{"compound": "one adsorbed Ag atom on a (111)-oriented Pt substrate compressed by 1.5% along both in-plane directions", "method": "PBEsol", "remark": "the same calculation in r2SCAN+rVV10 missed its lab check on metal adatoms", "adsorption energy from the free atom (negative if bound) [eV]": -2.833}
{"compound": "bare α-Al2O3(0001)", "system": "surface Al atom (bonded to 3 O, and to Cl of the adsorbate; 0.5 Å above the adsorbate-free surface's top heavy atom) beside reacted SiMe2Cl2 (split into C2H6ClSi (on O) and Cl (on Al)), coverage 0.73 per nm²", "method": "HSE06 ΔSCF on r²SCAN+rVV10 geometries", "remark": "its lab check passed, but had no case like this; its calibration, in a metal, may not carry over; other products may be lower", "core-level Al 2p3/2 binding energy (from the vacuum level of the adsorbate-free surface, calibrated to one measured line) [eV]": 77.84}
{"compound": "Ti(C6H6O7)(OH)(H2O)2⁺ (aq)", "system": "octahedral, singlet, ligand bound by 1 alcohol O and 2 carboxyl O, protonated at carboxyl O ×2; ligand, in any protonation state: citrate", "method": "B3LYP-D4/C-PCM with 12 explicit outer waters", "mean bond length from Ti to the ligand's alcohol O [Å]": 1.828, "mean bond length from Ti to the ligand's carboxyl O [Å]": 2.095, "mean bond length from Ti to hydroxide [Å]": 1.783, "mean bond length from Ti to water [Å]": 2.061, "number of hydrogen bonds donated to the outer waters": 7, "number of hydrogen bonds accepted from the outer waters": 4}
{"compound": "wurtzite Al0.67Sc0.33N doped with 16.7% Y on the cation sites", "system": "(0001) film, -3% biaxial strain, Al24Sc16Y8N48 SQS cell, homogeneous polarization switching via the h-BN-like structure", "method": "HSE06 on r²SCAN+rVV10 geometries", "calculated band gap (at the transition state) [eV]": 2.05}
{"compound": "rutile GeO2", "space_group": "P42/mnm", "system": "Bi on Ge's site", "method": "r²SCAN with HSE06 band edges", "remark": "this method missed its lab check on levels", "zero phonon line (hole capture at charge 0) [eV]": 2.74, "relaxation energy (hole capture at charge 0) [eV]": 1.01, "mean phonon energy (hole capture at charge 0) [meV]": 85, "lower bound on the Huang Rhys factor (hole capture at charge 0)": 11.8, "classical barrier to nonradiative capture (hole capture at charge 0) [eV]": 0.75, "emission width at 300 K (hole capture at charge 0) [eV]": 0.71}
{"compound": "rutile titanium dioxide", "space_group": "P42/mnm", "system": "Ta at the Ti position, spin magnetic moments of 0 and 1 μB in charge states +1 and 0, respectively", "method": "HISS", "remark": "the carrier changes its orbital on the way; depends on the cell's size; such barriers missed their lab check, and real ones can be far lower", "Marcus capture barrier (electron capture at charge +1) [eV]": 0.02}
{"compound": "α-cristobalite SiO2(101) with a trimethylsiloxy grafting density of 2.4 nm⁻² and 2.4 OH groups per nm²", "system": "band of the rock of CH3 bonded to Si (mixed with the motion of the slab's own bonds; the highest in wavenumber of 3 such; 4 modes per cell) at the reacting site before the step O-H* + HfCl4 → O-HfCl3* + HCl, A_cell = 1.6 nm²", "method": "r²SCAN+rVV10", "remark": "such values missed their lab check in r2SCAN+rVV10; one of several forms of this termination; less sure, as it couples to atoms that were held", "harmonic wavenumber (intensity-weighted mean) [cm-1]": 817, "harmonic wavenumber with D in place of H [cm-1]": 692}
{"compound": "monoclinic zirconium dioxide", "space_group": "P21/c", "system": "Ti at the Zr position next to Ga at the Zr position, q = -1", "method": "r2SCAN", "remark": "such values missed their lab check, which had only other elements", "initial-state Zr 3d binding-energy shift from the perfect crystal (one atom 2.9 Å from the defect's centre) [eV]": -0.20, "initial-state Zr 3d binding-energy shift from the perfect crystal (one atom 4.8 Å from the defect's centre) [eV]": -0.28, "initial-state Zr 3d binding-energy shift from the perfect crystal (one atom 5.5 Å from the defect's centre) [eV]": -0.32}
{"compound": "amorphous InGaZnO_x (In/Ga/Zn molar ratio 5/1/6)", "system": "O atom (bonded to 2 In and 2 Zn at 2.03 to 2.20 Å), non-defective cell, melt-quench realization 6", "method": "r²SCAN with semicore states", "remark": "such values missed their lab check; a learned potential made the glass", "quadrupole coupling C_Q of ¹⁷O [MHz]": -1.06}
{"compound": "substrate-free Hf0.5Zr0.5O2 film with a thickness of 6 cation layers, cut parallel to the (100) plane of the polar Pca21 crystal", "system": "P along c, Hf/Zr alternating planes, 1×2, bare, 1×Zn_Hf and 1×V_O per 51 Å² cell, dopants in cation layer 2 from the undoped film's lower-vacuum-level face", "method": "LDA on r²SCAN+rVV10 geometries", "remark": "the same calculation in r2SCAN+rVV10 missed its lab check; the doped film is only metastable with the dopants in the middle; includes a rearrangement of a face with the dopants in the middle", "segregation energy from the film's middle (negative if favorable) [eV per Zn]": -0.736}
{"compound": "Be on Ti's site in amorphous TiN", "system": "mean over sites", "method": "r2SCAN", "remark": "not checked against measurements; a learned potential made the glass; only 2 sites gave a value; sites were chosen for an easy hop of the host's atom", "binding energy to a neighbouring Ti vacancy (positive if they attract) [eV]": -0.13}
{"compound": "Ag at the Σ11 (113)[1-10] symmetric tilt grain boundary in bcc Mo", "system": "substituting for Mo 2.3 Å from the boundary plane, one solute atom per 0.99 nm²", "method": "r2SCAN", "remark": "this method missed its lab check", "segregation energy from a substitutional site in bulk Mo (negative if bound) [eV]": -0.60}
{"compound": "Al diffusion along the Σ7 (21-30)[0001] symmetric tilt grain boundary in hcp Ru", "method": "RPBE", "remark": "the same calculation in r2SCAN missed its lab check", "energy of the substitutional Al above the most stable state of Al there [eV]": 0.00, "energy of the pair of substitutional Al and a vacancy on Ru sites above the most stable state of Al there [eV]": 0.81, "energy of the Al interstitial or interstitialcy above the most stable state of Al there [eV]": 1.35}
{"compound": "AlN:Ca,Si (16.7 and 16.7 cat%, respectively), layered hexagonal structure with the layers fixed flat", "system": "epitaxially strained to the (0001) plane of the wurtzite phase at +1% biaxial strain, single Al32Ca8Si8N48 SQS", "method": "HSE06 on r²SCAN+rVV10 geometries", "remark": "this method missed its lab check", "calculated band gap (counting any defect levels) [eV]": 3.70}
{"compound": "the reaction cyclo[CH2CH2CH2CHCHCH]* → chd* + H* on Al/Ru-terminated RuAl(110)", "system": "chd: 1,3-cyclohexadiene", "method": "harmonic transition-state theory on RPBE//rev-vdW-DF2", "log10 of the forward rate constant in s⁻¹ (200 °C)": 11.1, "log10 of the forward rate constant in s⁻¹ (300 °C)": 11.4, "log10 of the forward rate constant in s⁻¹ (400 °C)": 11.7, "log10 of the backward rate constant in s⁻¹ (300 °C, per site at unit coverages)": 8.0}
{"compound": "amorphous In-Ga-Zn oxide (In:Ga:Zn = 2:1:3)", "system": "In atom (bonded to 6 O at 2.06 to 2.47 Å), defect-free, quenched sample 6", "method": "LAK on r²SCAN geometries", "remark": "such values missed their lab check, which had only other elements; a learned potential made the glass; the sign means little, as η is near 1", "quadrupole coupling C_Q of ¹¹⁵In [MHz]": 357}
{"compound": "rearranged model of NH2- and NH-bearing amorphous Si3N4 with HCl adsorbed at an areal density of 3.4 nm⁻²", "system": "removal of one surface atom as NH3(g), A = 1.16 nm² per surface cell", "method": "RPBE//r²SCAN+rVV10", "remark": "not checked against measurements; a rebuilt layer, which a real surface needn't reach; an upper bound; one patch of a glass that a learned potential made; the starting surface has a lower form", "removal energy (at the easiest site found, with any ligands taken from the surface) [eV]": 0.48}
{"compound": "free-standing rutile (P42/mnm) TiO2(110) slab with 6 cation layers", "system": "2×1 in-plane supercell, bare slab, 1 Al replacing Ti plus 1 F replacing O in a 38 Å² cell, dopants one cation layer below the surface", "method": "LDA on r²SCAN+rVV10 geometries", "remark": "not checked against measurements", "solution energy (taking up corundum and HF and giving off rutile TiO2 and H2O) [eV per Al]": -0.585, "change on doping in the vacuum-level step (face near the dopants minus far face) [eV]": -0.05}
{"compound": "zincblende cadmium sulphide", "space_group": "F-43m", "system": "Ba at the Cd position", "method": "HSE06", "distance from the Ba atom to its nearest neighbour, S (charge +2) [Å]": 2.88, "displacement of the Ba atom from the lattice site (charge +2) [Å]": 1.47}
{"compound": "gas-phase reaction HfCpCl3 + Si(OCH3)(OSiH3)3 → Hf(CH3O)Cl3 + Si(OSiH3)3(cyclo[CHCHCHCHCH])", "system": "second reactant: a molecular model of a methoxy group; surface modeled: silica", "method": "ωB97X-D3(BJ)", "remark": "another of the model's groups binds in the highest saddle, which may lie too low", "zero-point contribution to the activation enthalpy (from separated reactants, singlet path) [kJ/mol]": 3.7}
{"compound": "gaseous MeOH", "system": "name: methanol", "method": "binary-encounter-Bethe (BEB) theory on G0W0 levels//ωB97X-D3(BJ)", "remark": "not checked against measurements", "total electron-impact ionization cross section at 100 eV [Å²]": 5.10, "total electron-impact ionization cross section at 200 eV [Å²]": 4.22, "total electron-impact ionization cross section at 500 eV [Å²]": 2.56, "total electron-impact ionization cross section at 1000 eV [Å²]": 1.57}
{"compound": "H3O⁺-assisted Ge–O cleavage by aqueous HF in Ge(OH)F2-OSiH3 (a cluster model of oxidized SiGe)", "system": "associative reaction path, 1 M etchant as a preformed complex, 3 added explicit waters", "method": "PBE0-D3(BJ)/SMD//B3LYP-D4", "remark": "this method missed its lab check", "Gibbs energy barrier at 25 °C (largest rise from the reactants or any minimum reached first) [kJ/mol]": 38.7, "log10 of the Eyring rate per bond in s⁻¹ (25 °C, 1 mol/L of preassociated etchant)": 6.0}
{"compound": "β-phase ZrF4(100) with a single added ZrF4 unit", "system": "ligand transfer F* + AlCl(CH3)2 → Cl* + AlF(CH3)2, which hands Cl to the added Zr atom (originally bonded to 6 F), A = 1.54 nm² per surface cell", "method": "rev-vdW-DF2//r²SCAN+rVV10", "remark": "not checked against measurements", "adsorption energy before reaction (negative if bound) [eV]": -1.36, "reaction energy (from the separated reactants to the separated products) [eV]": 0.14, "reaction energy (from the separated reactants to the adsorbed products, before desorption) [eV]": -1.46, "desorption energy of the gaseous product [eV]": 1.59}
{"compound": "clean Ni(111)", "system": "ordered monolayer of the alcohol C8H18O (R-OH → RO* + ½ H2, R = octyl)", "method": "optB88-vdW on rev-vdW-DF2 geometries", "remark": "this kind of calculation missed its lab check", "packing density with the lowest energy per molecule (out of 3.85, 4.81 and 5.5) [molecules/nm²]": 3.85}